Within DFT (r2SCAN), an O atom (bonded to 3 In and 1 Zn; 2.70 Å from the defect) at interstitial H (charge -1; as H on metal; nearest metals Zn at 1.7 Å, In at 1.9 Å, In at 2.7 Å, In at 3.1 Å and In at 3.2 Å) in amorphous InZnO_x (In/Zn = 2/1) (remark: such values missed their lab check; a learned potential made the glass; usually not the lowest form at this charge) is found to have a ¹⁷O QCC (C_Q) of 3.68 MHz and an asymmetry parameter η of the electric field gradient tensor of 0.62.
the aqueous cleavage of the Si-Si bond of SiH2-Si on an edge of a ten-atom cage cut from silicon and capped with H, as on a (100) face (a cluster model of silicon) by HF2⁻ with NH4⁺ (3 further explicit waters, etchant at 1 mol/L, its parts already together, associative path) was studied in ωB97M-V/C-PCM//B3LYP-D4 (remark: this method missed its lab check), where its Gibbs free energy of the reactant complex relative to the separated reactants at 25 °C equals 37.6 kJ mol⁻¹, its Gibbs free energy of the first transition state (Si-F bond formation and 2 H transfers) relative to the separated reactants at 25 °C equals 85.1 kJ mol⁻¹, its relative Gibbs energy of intermediate 1 (adduct, 25 °C, separated reactants = 0) equals 69.1 kJ mol⁻¹, its relative free energy of the bond-cleaved second intermediate bearing a new group on its center (25 °C, sum of isolated reactants set to zero) equals 100.2 kJ mol⁻¹, its relative Gibbs energy of the third transition state (hydrogen transfer, 25 °C, separated reactants = 0) equals 104.9 kJ mol⁻¹ and its Gibbs free energy of the product complex relative to the separated reactants at 25 °C equals -38.1 kJ mol⁻¹.
Within RPBE ΔSCF on r2SCAN+rVV10 geometries, a C atom (bonded to H, 2 C and Hf; C-C 1.43 to 1.46 Å, C-Hf 2.38 Å) of intact adsorbed Hf(MeCp)2Me(OMe) on pristine Ru(0001) (coverage 0.63 per nm²) (remark: its lab check passed, but had no case like this; partly dissociated, with a bond stretched by over 18%; at best metastable, as a reacted form is lower) is found to have a C 1s core-level binding energy relative to E_F (calibrated against one experimental peak) of 283.95 eV.
tetragonal (P42/nmc) ZrO2 with Y on 6.25% of the cation sites and H on 3.12% of the anion sites (stress-free, one quasi-random Zr30Y2O62H2 cell) was studied in r2SCAN+rVV10, where its average QTAIM atomic charge of Y equals 2.25 e, its average QTAIM atomic charge of Zr equals 2.69 e, its average QTAIM atomic charge of O equals -1.35 e and its average QTAIM atomic charge of H equals -0.63 e.
Within r2SCAN on r2SCAN+rVV10 geometries, a C atom (in C9H21O3Ti; bonded to 3 H and C; one of 6 alike) of reacted Ti(OiPr)4 (split into C9H21O3Ti (on Mo and O) and C3H7O (on Mo)) on Mo(110), with half a layer of O in threefold hollows (2×1) (coverage 0.55 per nm²) (remark: other products may be lower) is found to have a ground-state Bader charge of C of -0.01 e, a q_Bader(C) with the core hole (hole charge included) of -1.08 e, a number of electrons gained by the adsorbate on core-hole formation from Bader analysis, which overestimates the charge transfer of 0.36 and a range (max − min) of C 1s shifts over like atoms in the initial-state approximation of 0.24 eV.
Within r2SCAN on HSE06 geometries, a bismuth substitutional on silicon (Bi_Si) in beta-silicon nitride (charge 0, spin 1/2, about Cs symmetry, nucleus: N with 2 Si at 1.68 to 1.69 Å and 1 Bi at 2.09 Å, 3.48 Å from the atom with the most spin) (remark: this charge is never the stable one) is found to have a ¹⁴N nuclear quadrupole coupling constant of -2.60 MHz and a spin density integrated over the atom's Voronoi cell of 0.145 electrons.
Within r2SCAN+rVV10, a surface Co atom (bonded to 9 Co, and to Cl and Mo of the adsorbate; 0.1 Å above the adsorbate-free surface's top heavy atom; one of 2 alike) beside intact adsorbed MoOCl4 on pristine Co(0001) (coverage 1.19 per nm²) (remark: at best metastable, as a reacted form is lower) is found to have a shortest Co–Co bond of 2.43 Å, an upper end of the Co–Co bond-length range of 2.49 Å, a d(Co–Cl_ads) of 2.35 Å and a d(Co–Mo_ads) of 3.15 Å.
A lanthanum substitutional on zirconium (La_Zr) in ordered Hf0.5Zr0.5O2 in Pc (net spin 2 μB at charge +1 and 1 μB at charge 0) was studied in hybrid DFT (HSE06) (remark: the same atoms are lower as another defect; the host also self-traps holes; from an extrapolated curve; such barriers missed their lab check, and real ones can be far lower), where its classical hole-capture energy barrier from the crossing of the configuration-coordinate curves, initial charge 0 equals 0.07 eV and its Marcus activation energy for hole capture by the defect in charge state 0 equals 0.09 eV.
Within rev-vdW-DF2, Ir(CH2CHCH2)3 adsorbed on O-precovered Ir(211) with 7.7 O atoms per nm² (1.82 nm² cell) is found to have a smallest bond length between C of the adsorbate and Ir of the surface of 2.17 Å, a longest Ir–C bond in the adsorbed species of 2.29 Å and a longest C-C bond length in the adsorbate of 1.48 Å.
An N atom (bonded to 2 C and Hf, and to Ti of the surface; one of 2 alike) of intact adsorbed Hf(NEtMe)4 on bare, unpassivated (001) surface of the C54 polymorph of TiSi2 (coverage 0.64 per nm²) was studied in r2SCAN ΔSCF on r2SCAN+rVV10 geometries (remark: its lab check passed, but had no case like this; the thin slab distorts; the surface is metastable, as it has a lower form), where its N 1s core-level binding energy relative to E_F (calibrated against one experimental peak) equals 398.31 eV.
Within HSE06 ΔSCF on r2SCAN+rVV10 geometries, an O atom (in H3O2Si; bonded to H and O; accepting an H bond from O, donating an H bond to O) of the adsorbed product of the step O-SiH3* + H2O2 → O-SiH2(OOH)* + H2 (earlier: SiH3(NiPr2) binds at O-H and loses NiPr2 as HNiPr2) on silanol-terminated SiO2 (α-cristobalite, (101) face) with 4.9 single ≡Si–OH sites per nm² (coverage 0.61 per nm²) (remark: not checked against measurements; the product may have lower forms; less sure, as electrons probably drifted into a level that the hole pulls down) is found to have a ΔBE(O 1s) vs. O bonded to H and O in H2O2(g) of -1.29 eV.
Mo at the coincidence interface of Ir(111) with N-terminated wurtzite AlN(000-1) (one solute atom per 0.77 nm², matched at 4:3 surface cells, rotated by 30°, AlN strained by 1% and 1%) was studied in DFT-PBEsol (remark: the same calculation in r2SCAN missed its lab check; an idealized interface, with no sites tried inside the AlN; the fracture surfaces are metastable; includes a transfer of charge that parted faces wouldn't have), where its solute-induced change in the work of separation per solute atom in the Rice-Wang model, solute on the AlN side after fracture (negative = embrittling) equals -1.24 eV.
Within harmonic transition-state theory on RPBE//rev-vdW-DF2, the reaction SiH2I* → SiH2* + I* on Co/Si-terminated CoSi2(110) is found to have a lg(k_fwd/s⁻¹) at 200 °C of 11.2, a lg(k_fwd/s⁻¹) at 300 °C of 11.4, a lg(k_fwd/s⁻¹) at 400 °C of 11.6 and a log10 k_b (s⁻¹ per site, unit coverages) at 300 °C of 9.6.
A Ga atom (bonded to 4 O; to 5 O without the defect; 2.37 Å from the defect) at an O vacancy holding one H (charge +1; as H on metal; the missing O was bonded to 1 In and 3 Ga; nearest metals Ga at 1.9 Å, Ga at 1.9 Å, Ga at 2.4 Å, In at 2.7 Å and Ga at 3.2 Å) in amorphous InGaO_x (In/Ga = 1/2) was studied in HSE06 on r2SCAN geometries (remark: such values missed their lab check; a learned potential made the glass), where its quadrupole interaction constant C_Q of the ⁷¹Ga nucleus equals 29.3 MHz.
The scandium-gallium pair (Sc_Mg–Ga_Mg) in rock-salt magnesium oxide (in its lowest form at each charge) was studied in hybrid DFT (HSE06) (remark: not checked against measurements), where its change in defect formation energy at -1.5% volumetric strain under hydrostatic deformation, charge state 0 equals 237 meV, its change in defect formation energy at +1.5% volumetric strain under hydrostatic deformation, charge state 0 equals -233 meV, its E_f(ε) − E_f(0) for charge state q = 0, biaxial strain ε = -2% in the (001) plane, most favorable orientation equals 453 meV, its E_f(ε) − E_f(0) for charge state q = 0, biaxial strain ε = +2% in the (001) plane, most favorable orientation equals -416 meV, its strain-induced shift in formation energy for the lowest-energy defect orientation, uniaxial stress along [110], -1% strain, q = 0 equals 52 meV and its strain-induced shift in formation energy for the lowest-energy defect orientation, uniaxial stress along [110], +1% strain, q = 0 equals -144 meV.
A Si atom (bonded to 2 O at 1.63 to 1.64 Å and 2 Si at 2.32 to 2.37 Å; 4.4 Å from the defect's centre; 0.5 Å into the Si from the Si/SiO2 interface at the channel's upper face) at interstitial H (charge +1; 1.0 Å into the amorphous SiO2 from the Si/SiO2 interface at the channel's upper face) in a stack of ZrO2-on-SiO2 dielectric stack on the (001) surface of silicon was studied in PBEsol ΔSCF on HSE06 geometries (remark: atoms' shifts narrowly missed their lab check; one small model of the interface; the frozen core made Si's shifts 12% too large in test molecules), where its Si 2p core-level shift relative to the mean binding energy inside defect-free Si equals 1.71 eV, its silicon 2p chemical shift excluding final-state screening, referred to the average photoemission line inside the Si without the defect equals 1.06 eV and its Si 2p BE shift due to core-hole screening, relative to the mean line inside the Si in the absence of the defect equals 0.65 eV.